Q: What does DFT-PBEsol give for a stack of monoclinic ZrO2(010) between TiN(001) electrodes (interface 1) (remark: one small model of the interface; the same calculation in HSE06 failed its lab check on electron barriers)?
A: The energy separation of the Fermi level above the oxide valence band maximum is 3.27 eV.

Q: What does DFT-PBEsol give for a W(110)/a-HfO₂/W(110) sandwich structure with 6.2 additional oxygen atoms per square nanometre (interface 1) (remark: one small model of the interface; the same calculation in HSE06 failed its lab check on electron barriers)?
A: The energy separation of the Fermi level above the oxide valence band maximum is 3.04 eV.

Q: What does LAK give for a stack of amorphous HfO2 between TaN(001) electrodes with 4.8 more O per nm² (interface 1) (remark: one small model of the interface; the same calculation in HSE06 failed its lab check on electron barriers)?
A: The energy separation of the Fermi level above the oxide valence band maximum is 3.26 eV.

Task: estimate the DFT-r2SCAN result for a TiN(111)/a-HfO₂/TiN(111) MIM stack with an additional O areal density of 5.2 nm⁻² (interface 1) (remark: one small model of the interface; the same calculation in HSE06 failed its lab check on electron barriers).
Answer: energy separation of the Fermi level above the oxide valence band maximum 4.04 eV

Task: estimate the DFT-PBEsol result for a Pt(111)/amorphous SiO₂/Pt(111) MIM structure (interface 1) (remark: one small model of the interface; the same calculation in HSE06 failed its lab check on electron barriers).
Answer: energy separation of the Fermi level above the oxide valence band maximum 2.49 eV

Task: estimate the DFT-r2SCAN result for a Pt(111)/amorphous Al₂O₃/Pt(111) MIM structure (interface 2) (remark: one small model of the interface; the same calculation in HSE06 failed its lab check on electron barriers).
Answer: energy separation of the Fermi level above the oxide valence band maximum 2.25 eV

Q: What does LAK give for a TiN(001)/a-Ta₂O₅/TiN(001) sandwich structure (interface 2) (remark: one small model of the interface; the same calculation in HSE06 failed its lab check on electron barriers)?
A: The energy separation of the Fermi level above the oxide valence band maximum is 3.26 eV.

Task: estimate the DFT-PBEsol result for a stack of amorphous HfO2 between Ru(0001) electrodes (interface 2) (remark: one small model of the interface; the same calculation in HSE06 failed its lab check on electron barriers).
Answer: energy separation of the Fermi level above the oxide valence band maximum 2.00 eV

Task: estimate the DFT-PBEsol result for a Mo(110)/a-Al₂O₃/Mo(110) sandwich structure with 6.2 additional oxygen atoms per square nanometre (interface 2) (remark: one small model of the interface; the same calculation in HSE06 failed its lab check on electron barriers).
Answer: energy separation of the Fermi level above the oxide valence band maximum 2.67 eV

Task: estimate the DFT-HSE06 result for a stack of monoclinic HfO2(010) between Mo(110) electrodes (interface 1) (remark: one small model of the interface; this method failed its lab check on electron barriers).
Answer: energy separation of the Fermi level above the oxide valence band maximum 4.20 eV